Simulation summary

HSE06@PBE predicts that MgZn5O6 (space group Cm) (-1% uniaxial strain along [100]) has a computed bandgap energy of 2.9 eV.

rev-vdW-DF2 predicts that CrNbS₂Se₂ (space group P2/m, #10) (-1.2% uniaxial strain along [010]) has a total magnetic moment per atom of 0.4 μ_B/atom.